Computed values

- low-density a-InGaZnO4 model with ρ = 5.24 g·cm⁻³, O atom (neighbours Ga at 1.92 Å (which has 4 O), Ga at 1.94 Å (4 O), Zn at 2.00 Å (3 O), Zn at 2.34 Å (4 O); 2.68 Å from the defect) at an O vacancy (charge 0; the missing O was bonded to 2 In and 2 Zn; nearest metals In at 1.7 Å, Zn at 1.9 Å, In at 2.1 Å, Zn at 2.1 Å and Ga at 3.4 Å), 1 eV broadening, energy scale calibrated to ZnO's measured peak: r2SCAN with a full core hole (remark: such values missed their lab check; a learned potential made the glass) O K-edge XANES onset energy at σ = 0.25 Mb 532.40 eV, O K-edge absorption centroid position in the 528–548 eV window 538.80 eV, X-ray absorption peak energy E_p (O K edge, 1st of 3 peaks) 534.1 eV, O K-edge absorption peak energy (2nd of 3 peaks) 539.5 eV, energy of the 3rd of 3 peaks in the O K-edge XAS spectrum 542.1 eV
- amorphous In-Ga-Zn oxide (In:Ga:Zn = 1:3:2), O atom (of a hydroxyl; neighbours Zn at 2.03 Å (which has 5 O), In at 2.11 Å (6 O), Zn at 2.23 Å (6 O); H at 0.967 Å; 0.97 Å from the defect) at interstitial H (charge +1; as a hydroxyl; nearest metals Zn at 2.4 Å, In at 2.4 Å, Zn at 2.5 Å, Zn at 2.7 Å and Zn at 2.7 Å), 1 eV broadening, energy scale calibrated to ZnO's measured peak: r2SCAN with a full core hole (remark: such values missed their lab check; a learned potential made the glass) O K-edge XANES onset energy at σ = 0.25 Mb 533.34 eV, O K-edge absorption centroid position in the 528–548 eV window 539.29 eV, X-ray absorption peak energy E_p (O K edge, 1st of 3 peaks) 535.0 eV, O K-edge absorption peak energy (2nd of 3 peaks) 537.4 eV, energy of the 3rd of 3 peaks in the O K-edge XAS spectrum 540.9 eV